Computed values

Sr3EuCl8 in I4/mmm by r2SCAN+rVV10 -> splitting between the top valence band and the next same-spin band 0.04 eV
half-Heusler ZrCoSb by r2SCAN -> formation energy from the elements -0.77 eV/atom
monoclinic TiTa2O6 in C2/m, monoclinic by r2SCAN+U -> Drude plasma energy ħΩ_p 1.43 eV, rms Fermi velocity ⟨v_F²⟩^(1/2) 1.92 ×10⁵ m/s, product of electrical resistivity ρ and carrier mean free path λ 51.9 ×10⁻¹⁶ Ω m², ħω_p,min 0.90 eV, largest principal plasma frequency 2.03 eV, ρ0λ along the best axis 29.9 ×10⁻¹⁶ Ω m²
tetragonal LuNi4As2 in P4_2/mnm, tetragonal by r2SCAN -> mean atoms-in-molecules (AIM) basin volume for Lu 13.6 Å^3, mean atoms-in-molecules (AIM) basin volume for Ni 11.7 Å^3, mean atoms-in-molecules (AIM) basin volume for As 17.1 Å^3
monoclinic Sc4SnSbTe2 in P2/m, monoclinic by r2SCAN+rVV10 -> Vzz(Sb) 0.44 ×10²¹ V/m², asymmetry parameter of the electric field gradient at Sb 0.21, absolute value of eQV_zz/h at the antimony nucleus 5.83 MHz, highest ν_NQR(Sb) 1.73 MHz
Ni7Ge4 in Imm2 by r2SCAN -> shear modulus G 60.2 GPa, Young's modulus 163 GPa, ν 0.35, crystal density 8.80 g/cm^3, B 178 GPa, universal elastic anisotropy (AU) 0.50
rhombohedral LiErS2 in R-3m, rhombohedral by r2SCAN -> energy separation between the two highest valence bands 0.04 eV
orthorhombic K2AgTaS4 in Fddd, orthorhombic by r2SCAN+rVV10 -> conduction-band effective mass 2.10 m0
monoclinic Na2CaPuBr8 in P2/m, monoclinic by r2SCAN+rVV10 -> [101]-direction electron mass 3.4 m0
rhombohedral SrTcF6 in R-3, rhombohedral by r2SCAN -> absolute value of eQV_zz/h at the technetium nucleus 11.1 MHz, highest ν_NQR(Tc) 1.85 MHz, Vzz(F) 10.4 ×10²¹ V/m², asymmetry parameter of the electric field gradient at F 0.39
triclinic C11H7Cl3N2O in P-1, triclinic by r2SCAN+rVV10 shifted to the HSE06 gap -> long-wavelength refractive index 1.80, optical dielectric constant 3.25, optical constant n at 589 nm 1.85, static electronic birefringence 0.419, birefringence (λ = 589 nm) 0.468, Abbe coefficient 22
orthorhombic VRhGe in Pnma, orthorhombic by r2SCAN -> DOS at EF 0.77 per eV per atom
monoclinic ThB4O8 in C2/c, monoclinic by r2SCAN with spin–orbit coupling -> r2SCAN gap with SOC 5.11 eV
rhombohedral Bi3Sb in R3m, rhombohedral by r2SCAN+rVV10 -> average QTAIM charge of Bi 0.06 e, average QTAIM charge of Sb -0.19 e
trigonal Ag3Mg2SbO6 in P3_112, trigonal, Sb-121 Mossbauer data by r2SCAN -> Sb isomer shift relative to InSb 7.67 mm/s, antimony nuclear quadrupole coupling e²Qq -2.14 mm/s, Vzz(Sb) 4.87 ×10²¹ V/m², asymmetry parameter of the electric field gradient at Sb 0.01
hexagonal CaTa4S8 in P6_3/mmc, hexagonal by r2SCAN -> CIELAB lightness L* 59, redness (a*) 0.00, yellowness (b*) -3, C* 3